Task: estimate the r2SCAN+rVV10//rev-vdW-DF2 result for RuH₂(PF₃)₄ on Ru(0001) (remark: the same calculation in rev-vdW-DF2 missed its lab check on binding energies; an adsorbed state has a lower form, perhaps behind a barrier; some starts fell apart, so it may be short-lived).
Answer: harmonic Gibbs free energy of adsorption at 10 Pa and 200 °C 0.35 eV, harmonic Gibbs free energy of adsorption at 10 Pa and 300 °C 0.63 eV and harmonic Gibbs free energy of adsorption at 10 Pa and 400 °C 0.92 eV

Q: What does rev-vdW-DF2 give for the reaction CCCHO* + O* → CCCO* + OH* on Cu(111) (remark: not checked against measurements)?
A: The reaction energy with each species adsorbed separately is -0.31 eV.

Task: estimate the r2SCAN+rVV10//rev-vdW-DF2 result for the reaction Co(iPr-amd)* → Co(CH3CH(CH2)NC(CH3)NCH(CH3)CH3)* + H* on Co/Si-terminated CoSi(100) (iPr-amd: N,N'-diisopropylacetamidinate) (remark: this method puts whole depositions too far uphill; the energy of spin polarization is rev-vdW-DF2's; the slab's lower magnetic state isn't used).
Answer: reaction energy with each species adsorbed separately -0.02 eV

Task: estimate the r2SCAN result for an O atom (bonded to 1 In and 3 Zn; 3.35 Å from the defect) at interstitial H (charge +1; as a hydroxyl; nearest metals Zn at 2.3 Å, Zn at 2.6 Å, Zn at 2.6 Å, Zn at 2.7 Å and Ga at 2.8 Å) in amorphous InGaZnO₄ (a-InGaZnO₄) (remark: not checked against measurements; a learned potential made the glass; without the cell's charged background, about 0.2 eV higher per unit of positive charge; with the core hole its sign may differ).
Answer: initial-state O 1s core-level shift (CLS) from the mean O binding energy in the defect-free film 0.28 eV and ΔE_B(O 1s, initial state) with respect to the same site in the defect-free cell 0.07 eV